DFT results

MnPd2 [#12] | GGA-PBEsol | energy of formation -0.2 eV per atom
Sn4CdSe2Te3 [#160] | WC (remark: doubtful: it includes the strain energy of another functional's geometry) | energy of formation -0.4 eV per atom
Pb2TeSe6 [#162] | BEEF-vdW | energy of formation 0.0 eV per atom
Ru3Ge [#221] | RPA@PBEsol (remark: doubtful: it includes the strain energy of another functional's geometry) | energy of formation 0.2 eV per atom
RbK2Ag3C6 [#12] | LDA (remark: doubtful: it includes the strain energy of another functional's geometry) | energy of formation 0.5 eV per atom
BaPdPt2O6 [Cmmm] | SCAN+rVV10 | energy of formation -1.2 eV per atom
C6H8FNTe2 [#76] | r2SCAN+D3(BJ) | energy of formation 0.0 eV per atom
PbHfO3 [#87] | r²SCAN | energy of formation -2.8 eV per atom
ordered PtSe0.25S1.25Te0.5 [#1] | PET-OMAD-S (machine-learned potential) (remark: doubtful: it includes the strain energy of another functional's geometry) | energy of formation -0.4 eV per atom
ordered Mg0.25Cd0.5Hg0.25S0.25Te0.75 [#6] | r2SCAN+rVV10 (remark: doubtful: it includes the strain energy of another functional's geometry) | energy of formation -0.6 eV per atom
Ir7Ga [#225] | GGA-PBEsol | energy of formation -0.1 eV per atom
Hg5S2Se2Te [C2/m] | r2SCAN+SOC (remark: doubtful: it includes the strain energy of another functional's geometry) | energy of formation -0.1 eV per atom
PdSi2 [#12] | OFR2 | energy of formation -0.2 eV per atom
Ca2CoZn2 [#71] | PET-OMat-S (machine-learned potential) | energy of formation -0.1 eV per atom
MnOs6Ga6 [#71] | PET-OMat-S (machine-learned potential) (remark: doubtful: it relaxed to a cell whose proportions differ from the given one's by over 8%) | energy of formation 0.3 eV per atom
Ca2YSbO6 [Fm-3m] | GGA-PBEsol | energy of formation -2.6 eV per atom